First-principles data

When an O atom (bonded to 2 Ga and 2 Zn at 1.84 to 2.24 Å) in a-InGaZnO4 (cooling rate 270 K/ps) (quenched structure 3, no defects) is calculated with r2SCAN (remark: such values missed their lab check; a learned potential made the glass), the oxygen-17 quadrupolar coupling C_Q is -2.99 MHz and the electric field gradient asymmetry parameter is 0.61.

We ran r2SCAN on D022 TaPd3 (remark: not checked against measurements) and found that its ρλ along the a axis at constant λ is 13.9 ×10⁻¹⁶ Ω m², its resistivity–mean free path product for transport along c, constant-λ approximation is 17.9 ×10⁻¹⁶ Ω m² and its ρλ averaged over directions at constant λ is 15.0 ×10⁻¹⁶ Ω m².

We ran HSE06 on D019 Ni3Sn (remark: not checked against measurements; this method has a lower state, which isn't used) and found that its ρλ along the a axis at constant λ is 18.0 ×10⁻¹⁶ Ω m², its resistivity–mean free path product for transport along c, constant-λ approximation is 7.42 ×10⁻¹⁶ Ω m² and its ρλ averaged over directions at constant λ is 12.2 ×10⁻¹⁶ Ω m².

When a surface O atom (bonded to H and 2 Al, and to Zr of the adsorbate; level with the adsorbate-free surface's top heavy atom) beside the adsorbed product of the step O-H* + O-Zr(NMe2)3* → (O)2Zr(NMe2)2* + HNMe2 (earlier: Zr(NMe2)4 binds at O-H and loses NMe2 as HNMe2) on α-Al2O3 (0001) (hydroxylated, bridging OH: 15.3 nm⁻²) (θ = 0.73 nm⁻²) is calculated with r²SCAN ΔSCF on r²SCAN+rVV10 geometries (remark: its lab check passed, but had no case like this; the product may have lower forms), the EB(O 1s) (adsorbate-free surface E_vac = 0, calibrated to one experimental line) is 536.19 eV, the O 1s relative binding energy (substrate line set to zero) is 1.95 eV, the ΔBE_initial(O 1s) vs. substrate peak is 1.45 eV and the ΔBE_final(O 1s) vs. substrate peak is 0.50 eV.

When platinum (Fm-3m, #225) ((111)[1-10] shear loading, all other σij = 0) is calculated with r2SCAN (remark: a lower, probably false magnetic state was set aside), the modulus of rigidity at low strain is 46 GPa.

We ran r²SCAN ΔSCF on r²SCAN+rVV10 geometries on an O atom (bonded to C; O-C 1.14 Å; one of 3 alike) of intact adsorbed Mo(CO)6 on O(2×1)/Mo(110) with threefold-hollow adsorption at θ_O = 0.5 (θ = 0.89 nm⁻²) (remark: its lab check passed, but had no case like this; at best metastable, as a reacted form is lower) and found that its O 1s binding energy (referenced to the Fermi level, calibrated to one measured line) is 532.78 eV.

When wurtzite AlN with Ga on 12.5% of the cation sites and La on 12.5% of the cation sites (stress-free, one quasi-random Al36Ga6La6N48 cell, single domain) is calculated with r²SCAN+rVV10 (remark: this method missed its lab check), the piezo coefficient d33 is 6.7 pm/V, the piezo coefficient d31 is -2.9 pm/V, the piezo coefficient d15 is -6.7 pm/V and the clamped-film piezoelectric coefficient d33,f along c is 4.77 pm/V.

We ran one-shot HSE06 on r²SCAN+rVV10 orbitals and geometries on a vacuum-separated Hf0.5Zr0.5O2 (100) slab containing 6 cation layers and constructed from the monoclinic structure (space group P21/c) (Hf and Zr on alternating planes, each surface covered with 2 H2O per 27 Å² cell) (remark: not checked against measurements; sensitive to the arrangement of H) and found that its ΔIP vs. bare film (bulk VBM reference, mean of both surfaces) is -1.07 eV.

We ran ωB97M-V//ωB97X-D3(BJ) on the gas-phase dissociation InMe(NMe2)⁺ → InMe + NMe2⁺ (remark: not checked against measurements; a ground state's spin is unsure; the ion is taken intact, though it has a lower isomer) and found that its dissociation energy D_0 is 3.75 eV.

When a single P-for-Ti substitution 1.0 Å under the terminating Si plane of C54 TiSi2(111) (P relaxes to an off-site position, axes chosen so that a < b < c) is calculated with rev-vdW-DF2 (remark: the clean surface is partly reconstructed; metastable, as the impurity lies lower away from the site), the h_P above the clean-surface top atomic plane is 0.74 Å, the Δr(P) relative to the lattice site is 1.80 Å, the P–Si nearest-neighbour distance is 2.27 Å, the Bader charge on P is -0.93 e and the maximal displacement magnitude among host atoms is 0.65 Å.

When the reaction AlMe2(OiPr) → AlMe(OiPr)* + Me* (AlMe2(OiPr) = isopropoxodimethylaluminium) at a full inhibitor layer of bis(dimethylamino)dimethylsilane (bound by SiMe2(NMe2)2 → SiC6H17N2* + ½ H2; 1.9 per nm²), less one molecule per cell, on pristine Ru(0001) (in-plane cell area 1.57 nm², pressure of the gas 10 Pa) is calculated with transition-state theory on r²SCAN+rVV10 (remark: not checked against measurements; from a constrained structure, not a true saddle; the product can fall back, so it assumes a further step that takes 1 s; with estimated vibrations), the log10(net TOF / s⁻¹) at 150 °C, without competing reactions is 0.3, the log10(net TOF / s⁻¹) at 250 °C, without competing reactions is 0.3 and the log10(net TOF / s⁻¹) at 350 °C, without competing reactions is 0.2.

We ran r²SCAN+rVV10 on MeOH adsorbed on W(110), with half a layer of O in threefold hollows (2×1) (coverage 0.88 × 10¹⁴ cm⁻², molecular state) (remark: not checked against measurements) and found that its adsorption energy E_ads (negative = exothermic) is -0.95 eV.

We ran HSE06 ΔSCF on r²SCAN geometries on Pb_{Si} in β-trisilicon tetranitride (P63/m, #176) (charge 0, atom: N with 3 Si at 1.76 Å, 2.9 Å from the defect) (remark: such values missed their lab check) and found that its N 1s XPS chemical shift vs. the equivalent site in the defect-free crystal is 0.30 eV and its N 1s core-level binding energy shift relative to the average over N sites in the perfect crystal is 0.41 eV.

We ran scalar-relativistic MP2 on an isolated Mg⁰–P⁰ atom pair (lowest state found, E(AB) − E(A) − E(B)) (remark: not checked against measurements) and found that its interaction energy at a separation of 0.9 Å is 70.32 eV, its interaction energy at a separation of 1 Å is 47.99 eV, its interaction energy at a separation of 1.1 Å is 33.86 eV, its interaction energy at a separation of 1.2 Å is 24.38 eV, its interaction energy at a separation of 1.3 Å is 17.66 eV and its interaction energy at a separation of 1.4 Å is 12.72 eV.

When [Ru(OH)3(H2O)3]⁺ + H⁺ + e⁻ = [Ru(OH)2(H2O)4]⁺ (aqueous) is calculated with ωB97M-V/C-PCM//B3LYP-D4 with no outer waters (remark: the same calculation in ωB97M-V/SMD missed its lab check), the E⁰ vs. standard hydrogen electrode is 1.12 V.

We ran PBEsol on H at the coincidence interface between Ir(111) and bcc Ta(110) (Γ = 1/0.77 atoms/nm², 6:5 interface supercell, twisted by 19.5°, Ta lattice strained 0.8% and -1.3%) (remark: not checked against measurements; an idealized interface, with no sites tried inside the Ta) and found that its ΔE_seg for the lowest-energy segregation site, bulk Ir interstitial reference (negative = attractive) is -1.20 eV.

We ran PBEsol ΔSCF on r²SCAN+rVV10 geometries on an N atom (in C6H19BHfN3O2; bonded to 2 C and Hf; one of 3 alike) of the adsorbed product of the step B-O-H* + Hf(NMe2)4 → B-O-Hf(NMe2)3* + HNMe2 (earlier: BCl3 binds at O-H and loses Cl as HCl, then H2O replaces the grafted group's Cl with OH, releasing HCl (twice)) on OH-terminated α-cristobalite SiO2(101) bearing 4.9 single Si–OH groups per square nanometer (θ = 0.61 nm⁻²) (remark: its lab check passed, but had no case like this; the product may have lower forms) and found that its EB(N 1s) (adsorbate-free surface E_vac = 0, calibrated to one experimental line) is 403.11 eV.

We ran LDA on Mg-doped rutile TiO2 with 2 Mg replacing Ti and 2 O vacancies per 8 formula units (energetically most favorable arrangement found, no external stress, P1 space group, axes of the rutile parent cell with a ≤ b, single-domain fixed-cell response at 0 K) (remark: the same calculation in r2SCAN+rVV10 missed its lab check; the rutile cell is probably only metastable; undoped rutile TiO2 comes out much too soft) and found that its smallest principal static dielectric constant εs,min is 18.2, its principal static dielectric constant ε2 (ε1 ≤ ε2 ≤ ε3) is 22.9 and its largest principal zero-frequency dielectric constant is 32.9.

When the etch step (*Si)3Si• + SF4(g) → (*Si)3SiF + SF3(g) (the dangling bond taking F from SF4) on mono-F-terminated Si(111), one F per top-layer Si (1.15 nm² surface cell) is calculated with r²SCAN+rVV10 (remark: not checked against measurements), the E_ads before reaction (negative = bound) is -0.36 eV, the net reaction energy including product desorption, relative to the separated reactants is -1.60 eV, the ΔE from separated reactants to adsorbed products, prior to desorption is -1.77 eV and the desorption energy (E_des) of the gas-phase product is 0.16 eV.

We ran r2SCAN on a silicon vacancy (V_Si) in the vicinity of the Si(110)-SiO2 interface (8.6 Å into Si from interface 1, 4-fold Si-coordinated site) (remark: one site in one model; shallow levels aren't counted) and found that its stable charge state q for EF = EV (Si) is 0.00 e and its q at EF = E_CBM of Si is -2 e.

When the asymmetric 45.0° grain boundary (4 -4 1)/(-1 -14 10) (Σ99) in L12 Al3Sc is calculated with PBEsol + Landauer transport (remark: the same calculation in r2SCAN missed its lab check on pure metals' clean boundaries; a form of nearly equal energy has another resistance), the resistance-area product is 2.01 fΩ m², the mean electron reflectance with the (4 -4 1) grain as the incident side is 53.3 %, the mean electron reflectance with the (-1 -14 10) grain as the incident side is 53.6 % and the area-normalised Landauer conductance, G/A is 0.2655 ×10¹⁵ S/m².

When a ligand-exchange intermediate for NbBr5(g) + Al(CH3)2Cl(g) → NbBr4Cl(g) + Al(CH3)2Br(g) (spin multiplicity 1, containing both the breaking and the forming bonds) is calculated with ωB97X-D3(BJ), the distance between the Nb and Br atoms whose bond is broken in the reaction is 2.69 Å, the Mayer bond order for the niobium–bromine bond that undergoes cleavage in the reaction is 0.67, the distance between the Al and Cl atoms whose bond is broken in the reaction is 2.29 Å, the Mayer bond order for the aluminum–chlorine bond that undergoes cleavage in the reaction is 0.59, the Nb-Cl internuclear distance for the bond formed in going from reactants to products is 2.56 Å and the Mayer bond order of the Nb–Cl bond formed in the reaction is 0.63.

When a surface Co atom (bonded to H and 7 Si; 0.6 Å below the adsorbate-free surface's top heavy atom) beside reacted SiH2(NHtBu)2 (split into C8H21N2Si (on Co and Si) and H (on Co and Si)) on adsorbate-free (111) surface of CoSi2 with Si/Co/Si as its top three atomic layers (θ = 0.91 nm⁻²) is calculated with PBEsol ΔSCF on r²SCAN+rVV10 geometries (remark: its lab check passed, but had no case like this; other products may be lower), the Co 2p3/2 relative binding energy (substrate line set to zero) is -0.06 eV.

We ran PBEsol on N substituting for Rh in an off-center position in Rh2Si (Pnma, #62) (Rh (4c), 1NN: Si, 2.39 Å) (remark: not checked against measurements) and found that its defect formation energy relative to the lowest-energy N site at the Rh-rich limit where a native defect becomes spontaneous is 2.52 eV, its defect formation energy relative to the lowest-energy N site at the Si-rich limit where a native defect becomes spontaneous is 0.03 eV and its formation energy relative to the most stable N site, at the midpoint of the chemical potential range is 0.72 eV.

We ran optB88-vdW//rev-vdW-DF2 on the reaction Al(CH3CH(CH2)CH3)2(EtCp)* → Al(CH3CH(CH2)CH3)2* + (EtCp)* on Al-terminated RuAl(100) (remark: this method puts whole depositions too far uphill) and found that its surface reaction energy ΔE, each adsorbate in its own cell is 0.09 eV.

When Ta migration by the vacancy mechanism in Ti5Si3 (P63/mcm) (on Ti's site, paired with a vacancy of Ti) is calculated with r2SCAN, the m_Ta at the TS is 0.03 μ_B, the defect relaxation volume in the saddle-point configuration is 4.2 Å^3, the shortest Ta–Si separation in the transition-state geometry is 2.55 Å and the shortest Ta–Ti separation in the transition-state geometry is 2.67 Å.

When restructured clean β-Ga2O3(010) after a surface uptake of 2.9 HCl nm⁻² (1.37 nm² surface cell) is calculated with r²SCAN+rVV10, the valence band edge of the top half of the slab, referenced to the vacuum level is -7.85 eV and the vacuum-referenced CBM projected on the upper half of the slab is -4.25 eV.

When neutral V_{Nb} in niobium metal (Im-3m, #229) is calculated with PBEsol on r²SCAN geometries (remark: not checked against measurements), the energy of formation is 2.86 eV.

When F substituting for Al in an off-center position in Mo3Al (Pm-3n, #223) is calculated with r2SCAN (remark: not checked against measurements), the defect formation energy relative to the lowest-energy F site at the Mo-rich limit where a native defect becomes spontaneous is 0.00 eV, the defect formation energy relative to the lowest-energy F site at the Al-rich limit where a native defect becomes spontaneous is 1.73 eV and the formation energy relative to the most stable F site, at the midpoint of the chemical potential range is 0.56 eV.

We ran r²SCAN+rVV10 on Sn-doped monoclinic Hf0.5Zr0.5O2 (P21/c) with 37.5% of cation sites substituted (cell and ions relaxed to zero stress, single Sn12Hf10Zr10O64 SQS cell) (remark: the monoclinic phase is strongly distorted) and found that its β is 95.2 deg and its volume per cation site is 35.19 Å^3.

We ran PBE0-D3(BJ) on r²SCAN+rVV10 geometries on the reaction Si-C + HF → Si-F + H-C of one molecule with one Si-C bond in a-SiCN:H with 21 at.% H (modeled as Si46N32C26H28) (at one 1.96 Å Si–C bond selected for a low transition-state energy, attacked Si coordinated by 1 N and 3 C, leaving C by 4 Si at 85°, 110° and 132° to that bond) (remark: the glass is a bond-switching model; this glass's gap and easiest reactions may be those of defects) and found that its theoretical band gap Eg at Γ of the pristine host (no molecule present) is 4.64 eV, its theoretical band gap Eg of the simulation cell (Γ point, pre-reactive complex) is 4.61 eV, its theoretical transition-state band gap at Γ is 4.75 eV and its theoretical zone-centre energy gap of the cell at the product geometry is 4.56 eV.

We ran ωB97M-V//ωB97X-D3(BJ) on the gas-phase ligand exchange Si(CH3)3(N(CH3)2) + Si2H6 → SiH(CH3)2(N(CH3)2) + CH3SiH2SiH3 and found that its quantum tunnelling correction factor at 100 °C from the Eckart model for the highest transition state is 1.1, its quantum tunnelling correction factor at 200 °C from the Eckart model for the highest transition state is 1.1, its quantum tunnelling correction factor at 300 °C from the Eckart model for the highest transition state is 1 and its quantum tunnelling correction factor at 400 °C from the Eckart model for the highest transition state is 1.